First-principles data

Within r2SCAN, the (100) surface of MnP-type IrSi (space group Pnma) (ending in Si over 2 Ir) is found to have a surface energy per unit area of 2.75 J/m^2.

Within PBE0, Hf on Al's site next to Ti on Al's site in wurtzite AlN (space group P63mc) is found to have a binding energy Eb ((Hf_Al-Ti_Al)•• from Hf_Al• + Ti_Al•, isolated defects minus complex) of -0.51 eV, a binding energy Eb ((Hf_Al-Ti_Al)• from Hf_Al• + Ti_Al×, isolated defects minus complex) of 0.21 eV, a binding energy Eb ((Hf_Al-Ti_Al)× from Hf_Al× + Ti_Al×, isolated defects minus complex) of 1.00 eV and a binding energy Eb ((Hf_Al-Ti_Al)′ from Hf_Al× + Ti_Al′, isolated defects minus complex) of 0.91 eV.

Within HSE06, a P vacancy (V_P) in tetragonal sodium zinc phosphide NaZnP (space group #129) (remark: further charges may be stable) is found to have a donor level (+1/0) above Ev of 1.30 eV, a donor level (+1/0) below Ec of 0.47 eV, an acceptor level (0/-1) above Ev of 1.39 eV and an acceptor level (0/-1) below Ec of 0.38 eV.

Within r2SCAN, the (110) facet of orthorhombic intermetallic MnFeAl₂ (space group #47) (MnFeAl₂ termination above MnFeAl₂) is found to have a sphere-integrated magnetic moment of the topmost manganese atoms of 3.72 Bohr magnetons and a sphere-integrated magnetic moment of the topmost iron atoms of 2.47 Bohr magnetons.

The (010) facet of monoclinic intermetallic Ca₅Zn₄ (space group #12) (Ca₅Zn₄ termination above Ca₅Zn₄) was studied in r2SCAN, where its surface energy per unit area equals 0.70 J/m^2.

The (100) facet of tetragonal LaRuBN (space group #129) (LaRuBN termination above LaRuBN) was studied in r2SCAN, where its La surface-atom displacement along the outward normal, referenced to the slab center equals -0.07 angstrom, its Ru surface-atom displacement along the outward normal, referenced to the slab center equals -0.01 angstrom, its B surface-atom displacement along the outward normal, referenced to the slab center equals -0.14 angstrom and its N surface-atom displacement along the outward normal, referenced to the slab center equals -0.17 angstrom.

The (100) facet of monoclinic cobalt titanium sulfide CoTi₂S₄ (space group #12) (Co termination above 2 S and, on the other side, 2 S termination above Ti) was studied in r2SCAN, where its average surface energy equals 0.76 J/m^2 and its mean surface stress (fxx + fyy)/2 (tension positive) equals -0.5 N/m.

The (0001) facet of hexagonal barium calcium ruthenium oxide Ba₃CaRu₂O₉ (space group #194) (half a plane of Ca termination above 3 O) was studied in r2SCAN, where its E − E_VBM of occupied surface states equals 0.43 eV and its average surface stress (fxx + fyy)/2 (positive in tension) equals 0.4 N/m.

An Au-on-Ta substitution (Au_Ta) in B-ditantalum pentoxide was studied in r²SCAN with HSE06 band edges, where its number of unpaired electrons (q = -3) equals 1 and its number of unpaired electrons (q = -4) equals 0.00.

Within r2SCAN, the (201̄) facet of monoclinic tantalum selenide Ta₅Se₈ (space group #12) (Se termination above 2 Se) is found to have a work function φ of 5.37 eV.

The (001) surface of D022 VPd3 (space group I4/mmm) (ending in half a plane of Pd over VPd) was studied in r2SCAN, where its sphere-integrated magnetic moment of the topmost vanadium atoms equals 1.19 Bohr magnetons.

The (010) facet of monoclinic barium bismuth copper sulfide Ba₂BiCu₂S₅ (space group #12) (Ba₂BiCu₂S₅ termination above Ba₂BiCu₂S₅) was studied in r2SCAN, where its surface energy per unit area equals 0.57 J/m^2.

The (101) facet of tetragonal barium palladium antimonide BaPd₂Sb₂ (space group #139) (half a plane of Ba termination above Pd) was studied in r²SCAN+rVV10, where its average surface stress (fxx + fyy)/2 (positive in tension) equals 0.9 N/m.

An O vacancy (V_O) in monoclinic Sr₂Ge₃O₈ (space group #12) (Wyckoff position 8j (0.09, 0.22, 0.88)) was studied in r²SCAN with HSE06 band edges (remark: further charges may be stable), where its transition level (+2/0) above Ev equals 2.76 eV and its transition level (+2/0) below Ec equals 1.91 eV.

Within HSE06, the B–C complex (B_Si–C_N) in sinoite (disilicon dinitride oxide) (remark: B_Si–C_N(+2) has rearranged away from the named sites; the host may rearrange around B_Si–C_N(+2); B_Si–C_N can rearrange into a lower defect) is found to have a binding energy Eb (EF at the VBM, isolated defects minus complex) of 2.38 eV.

Within r²SCAN with HSE06 band edges, an Y-on-Ba substitution (Y_Ba) in NiAs-type baria (remark: further charges may be stable) is found to have a donor level (+1/0) above Ev of 3.79 eV and a donor level (+1/0) below Ec of 0.02 eV.